First-principles data

With r2SCAN, we obtain for the (001) face of MnP-type palladium monogermanide (Pnma, No. 62) a γ<sub>surf</sub> of 1.15 J m⁻². With r2SCAN, we obtain for the (110) face of CPaSi<sub>2</sub>V<sub>2</sub> (I4/mmm, No. 139) a γ<sub>surf</sub> of 1.91 J m⁻². With r2SCAN, we obtain for the (001) face of AlLiPt<sub>2</sub> (P4/mmm, No. 123) a γ<sub>surf</sub> of 1.71 J m⁻². With r2SCAN, we obtain for the (010) face of Ge<sub>3</sub>Ru<sub>2</sub>Tm<sub>3</sub> (Cmcm, No. 63) a γ<sub>surf</sub> of 1.13 J m⁻². With r2SCAN, we obtain for the (001) face of silica (Ibam, No. 72) a γ<sub>surf</sub> of 2.00 J m⁻². In experiments on SiO2 (phase not stated), the mean surface energy is 0.287 J/m². With r2SCAN, we obtain for the (011) surface of HfZrC (Imma) a γ<sub>surf</sub> of 2.39 J m⁻². With r2SCAN, we obtain for the (114) surface of V2WRe4Al (I4/mmm) a γ<sub>surf</sub> of 3.32 J m⁻². Calculations on the (010) face of CaGe<sub>3</sub>La (Cmcm, No. 63) with PBEsol yield a γ<sub>surf</sub> of 0.53 J m⁻². With r2SCAN, we obtain for the (0001) surface of K3Zr8O8N4 (P-3m1) a γ<sub>surf</sub> of 0.39 J m⁻². Calculations on the (001) face of CsO<sub>8</sub>Pd<sub>2</sub>Rh<sub>2</sub> (C2/m, No. 12) with r2SCAN yield a γ<sub>surf</sub> of 0.79 J m⁻². Calculations on the (10-10) face of BeF<sub>30</sub>Sr<sub>6</sub>Th<sub>6</sub> (R-3, No. 148) with r2SCAN+rVV10 yield a γ<sub>surf</sub> of 0.82 J m⁻². Calculations on the (11-20) face of GeLaSc (P-62m, No. 189) with r2SCAN yield a γ<sub>surf</sub> of 1.08 J m⁻². With r2SCAN, we obtain for the (10-10) face of GaHf<sub>4</sub>N<sub>2</sub>PbTl (P3m1, No. 156) a γ<sub>surf</sub> of 1.24 J m⁻². Calculations on the (0001) face of Ga<sub>2</sub>N<sub>2</sub>NaZr<sub>4</sub> (P3m1, No. 156) with r2SCAN+rVV10 yield a γ<sub>surf</sub> of 0.41 J m⁻². Calculations on the (10-11) surface of Hf5Pd3 (P63/mcm) with r2SCAN (remark: perhaps lowered by a distortion) yield a γ<sub>surf</sub> of 1.75 J m⁻². Calculations on the (011) face of trinickel phosphide (Pnma, No. 62) (spin polarization neglected) with r2SCAN+rVV10 yield a γ<sub>surf</sub> of 2.06 J m⁻². With PBEsol, we obtain for the (111) face of AlAu<sub>2</sub>Hf (Fm-3m, No. 225) a γ<sub>surf</sub> of 1.28 J m⁻². With r2SCAN+rVV10, we obtain for the (001) surface of LiIn2Al2As3Se2 (I-4m2) (remark: may be polar) a γ<sub>surf</sub> of 1.04 J m⁻². Calculations on the (100) face of Ir<sub>2</sub>Si (P2/m, No. 10) with r2SCAN yield a γ<sub>surf</sub> of 1.84 J m⁻². Calculations on the (112) face of Pt<sub>2</sub>TaW<sub>2</sub> (P4/mmm, No. 123) with r2SCAN yield a γ<sub>surf</sub> of 2.47 J m⁻². With r2SCAN, we obtain for the (21-31) face of Ca<sub>6</sub>F<sub>42</sub>SnTe<sub>7</sub> (R3, No. 146) a γ<sub>surf</sub> of 0.14 J m⁻². Calculations on the (001) face of O<sub>4</sub>PtSr<sub>2</sub> (Pbca, No. 61) with r2SCAN yield a γ<sub>surf</sub> of 0.67 J m⁻². Calculations on the (10-10) face of Al<sub>3</sub>Pd<sub>2</sub>Sm (P6/mmm, No. 191) with r2SCAN yield a γ<sub>surf</sub> of 1.46 J m⁻². With r2SCAN+rVV10, we obtain for the (001) surface of KNaAgSbS4 (I-4) a γ<sub>surf</sub> of 0.42 J m⁻². With r2SCAN, we obtain for the (110) face of CuHf<sub>3</sub>InPt<sub>3</sub>Sn<sub>2</sub> (Imm2, No. 44) a γ<sub>surf</sub> of 1.76 J m⁻². With r2SCAN+rVV10, we obtain for the (111) face of tetraarsenic pentasulfide (P2<sub>1</sub>/m, No. 11) a γ<sub>surf</sub> of 0.19 J m⁻². Calculations on the (11-1) surface of Li16Zn8Al16Se37S2 (P1) with r2SCAN (remark: perhaps lowered by a distortion) yield a γ<sub>surf</sub> of 0.56 J m⁻². With r2SCAN+U, we obtain for the (110) face of Cu<sub>2</sub>O<sub>5</sub>Sc<sub>2</sub> (Pna2<sub>1</sub>, No. 33) a γ<sub>surf</sub> of 1.18 J m⁻². Calculations on the (100) face of Cd<sub>15</sub>GaPTe<sub>31</sub>Zn<sub>16</sub> (Cm, No. 8) with r2SCAN yield a γ<sub>surf</sub> of 0.28 J m⁻². With PBEsol, we obtain for the (0001) surface of Pt2ZrAl (P63/mmc) a γ<sub>surf</sub> of 2.14 J m⁻². With r2SCAN, we obtain for the (111) face of Ag<sub>3</sub>Ge<sub>3</sub>P<sub>6</sub>Pb<sub>2</sub> (I-43m, No. 217) (remark: may be polar) a γ<sub>surf</sub> of 0.79 J m⁻². Calculations on the (0001) face of Ni<sub>2</sub>Y (P6/mmm, No. 191) (spin polarization neglected) with LDA yield a γ<sub>surf</sub> of 1.90 J m⁻².